Calculated properties

According to PBEsol, TaRu (Pmmn, no. 59) (with the lattice vectors of MoRu) has a mean nearest-neighbor separation of 2.582 Å and an average Ta-site bond length (12 nearest neighbors) of 2.746 Å.
At the r2SCAN level, SrYCuS$_3$ (Cmcm, no. 63) shows an a-axis lattice constant of 3.936 Å, a lattice parameter b of 13.00 Å, a cell parameter along the c axis of 10.22 Å, a density of 4.271 g/cm³ and a mean nearest-neighbor separation of 2.511 Å.
According to vdW-DF3-opt2, Sn$_3$CdO$_4$ (Amm2, no. 38) has an average volume per atom of 17 Å³/atom.
According to SevenNet-l3i5 (machine-learned potential), ZrNb3C4 (I4/mmm) has a formation energy per atom of -0.6 eV/atom.
According to MACE-MPA-0 (machine-learned potential), Ta$_5$Ru$_3$ (P4/mmm, no. 123) has an average volume per atom of 16 Å³/atom.
At the PBEsol level, CdN$_6$ (C2, no. 5) (uniaxially strained by -2.4% along [100]) shows a static relative permittivity of 8.
According to HISS+SOC, Hf$_2$TiTe$_3$H$_6$ (Cm, no. 8) has a HfTeH$_2$–TiTeH$_2$ mixing energy (R3m endmembers as reference) of 9.256 meV atom⁻¹.
According to LDA, zirconium diselenide (R-3m, no. 166) (biaxial ε$_∥$ = +1.5%, (0001) plane) has a ΔE vs. the undeformed cell of 4.361 meV atom⁻¹ and a half-trace of the in-plane stress tensor (compression negative) of 1.913 GPa.
According to HSE12s, MgIn2SnN4 (I-42m) has a C$_{13}$ of 124.2 GPa, a C$_{33}$ of 193.2 GPa, a C$_{44}$ of 102.1 GPa, a Poisson's ratio (Voigt–Reuss–Hill average) of 0.304, a polycrystalline longitudinal sound velocity of 6.169 km/s and a speed of sound (shear waves, polycrystal) of 3.273 km/s.
At the r2SCAN level, CaZnGe (Cmcm) shows an average volume per atom of 22 Å³/atom.
According to HISS, Cd$_4$SnSe$_5$ (I4/mmm, no. 139) has an electronic density of states near the Fermi level (within about 0.2 eV) of 0.068 states/eV per atom.
At the N12-SX level, BaZnO2 (Cmcm) (+3% biaxial strain in the (010) plane) shows a calculated lowest direct band-gap energy E$_{dir}$ of 3.782 eV.
At the BEEF-vdW level, Ta$_2$AsP (Cm, no. 8) shows a formation energy per atom of -0.7 eV/atom.
According to mBEEF, MgZrPdAg (F-43m, no. 216) has a formation energy per atom of -0.5 eV/atom.
At the PET-MAD-S 1.6 (machine-learned potential) level, Y2Se3 (R-3c) shows a min. optical phonon freq. at Γ (imag. as negative) of 62.35 cm-1, a lattice thermal conductivity at 300 K, averaged over x, y and z of 3.323 W/mK, a 300 K lattice thermal conductivity (LTC) transverse to the c axis of 2.879 W/mK, a c-axis lattice thermal conductivity at 300 K of 4.210 W/mK and an average κ$_L$ at 300 K (isotopically pure) of 3.359 W/mK.
According to PBEsol, BaRh$_2$Sn (R-3m, no. 166) (uniaxially strained by -1.5% along [0001]) (remark: without LO-TO splitting) has a top zone-centre optical mode of 215 cm-1.
At the HSE06 level, SrMg$_2$PtIn (I4mm, no. 107) shows a calculated band gap E$_g$ of 0.0 eV.
At the HSE06 level, Ta$_2$NbSi (Ama2, no. 40) (remark: doubtful: it includes the strain energy of another functional's geometry) shows a formation energy per atom of -0.4 eV/atom.
According to SG4, SnPb4SeTe4 (C2/m) has an average volume per atom of 32 Å³/atom.
According to HSE06+D3, N (P42/mnm) (at 2 GPa) has a min. optical phonon freq. at Γ (imag. as negative) of 64.91 cm-1.
At the HSE06 level, In$_2$Al$_3$P$_5$ (I-4m2, no. 119) (with the lattice vectors of In$_2$Al$_3$As$_5$) shows a calculated band gap E$_g$ of 2.1 eV.
According to PBEsol, K2Na2MgZn3P4 (Fmm2) (+3% uniaxial strain along [100], other dimensions held) has a min. optical phonon freq. at Γ (imag. as negative) of 92.20 cm-1.
According to HSE06, Cu2InGaSe4 (I-4) has a calculated lowest direct band-gap energy E$_{dir}$ of 1.112 eV.
At the PET-OMAD-S (machine-learned potential) level, K$_2$SCl$_6$ (Fm-3m, no. 225) shows a compression modulus of 16 GPa.
According to PET-OMAD-S (machine-learned potential), GaAl$_4$As$_2$Bi$_3$ (I-4m2, no. 119) has an average volume per atom of 28 Å³/atom.
According to TPSS, CuAg (P-6m2, no. 187) has a formation energy per atom of 0.1 eV/atom.
According to PBEsol, K$_3$Mg$_2$F$_7$ (I4/mmm, no. 139) has an average volume per atom of 14 Å³/atom.
At the LAK level, BaCdO$_2$ (P3$_1$21, no. 152) (with the lattice vectors of BaZnO$_2$) shows a calculated band gap E$_g$ of 2.6 eV.
At the optB88-vdW level, LaZn$_3$ (P6$_3$/mmc, no. 194) shows an electronic density of states near the Fermi level (within about 0.2 eV) of 0.780 states/eV per atom.
According to PBEsol, NaZn2GaO4 (I-42m) has a θ$_D$ from the mean sound velocity of 388.2 K.
At the HSE06+D3 level, B2BrI5 (Pm) (at 8 GPa) (remark: without LO-TO splitting) shows a top zone-centre optical mode of 799 cm-1.
At the HSE06 level, Hg$_2$SnPbAs$_4$ (I-42m, no. 121) (with the lattice vectors of Hg$_2$SnGeAs$_4$) shows a calculated band gap E$_g$ of 0.0 eV.